Simulation summary

formula  space group  system  method  result
orthorhombic Y$_2$GeAs  Cmcm  (111)-oriented surface  r2SCAN meta-GGA  workfunction 3.59 eV
orthorhombic NdGeSi  Imma  -  r2SCAN meta-GGA  ρ 6.21 g/cm3; decomposition energy (negative if stable) 56 meV atom⁻¹; density of states at the Fermi energy 0.35 per eV per atom
tetragonal LaRhGa$_4$Ge$_2$  P4/mmm  -  DFT (PBEsol)  logarithmically averaged phonon energy ħω_log 9.7 meV; defect-free London length λ$_L$ 67 nm; clean-limit coherence length 338 nm; relative spread of the superconducting gap Δ$_k$ across the Fermi surface 25 %; electron–phonon coupling constant times mean square phonon energy 115 meV²
tetragonal BiOI  P4/nmm  -  HSE06+D3  formation energy per atom -1.00 eV per atom
orthorhombic Bi$_2$TiO$_5$  Cmc2$_1$  start: r²SCAN, carriers: electrons  G0W0 from r²SCAN, with spin-orbit coupling where it matters, averaged at 300 K, over all directions  ⟨m$_e$*⟩ (G₀W₀) 0.55 mₑ
AgAuO2  P21/c  -  Boltzmann equation in r²SCAN  fractional contribution of intermode tunnelling to κ$_{ph}$ at T = 300 K from the phonon Boltzmann equation in r2SCAN 1.86 %; ratio of κ$_L$ in the most conductive direction to that in the least conductive at 300 K (Boltzmann transport, r²SCAN) 1.61; minimum over directions of the lattice thermal conductivity κ$_l$ at 300 K from r2SCAN Boltzmann transport 5.59 W/m-K; ⟨Γ/ω⟩ (phonon BTE, r2SCAN, 300 K) 1.32 %; orientationally averaged κ$_{lat}$ at 300 K from r2SCAN 6.75 W/m-K
orthorhombic Sc$_2$NiGaSi$_5$  Amm2  -  isotropic Eliashberg theory in r²SCAN  isotropic Eliashberg T$_c$ 2.0 K
hexagonal Ti$_4$CdC$_3$  P6$_3$/mmc  -  G0W0 from r²SCAN  G0W0 electron lifetime at 2 eV 6.2 fs; single-shot GW inelastic MFP of excited electrons at 2 eV 1.6 nm; single-shot GW inelastic MFP of excited electrons at 5 eV 0.5 nm; hot-hole lifetime at 2 eV (G0W0) 8.9 fs; G0W0 hole inelastic mean free path at 2 eV 3.02 nm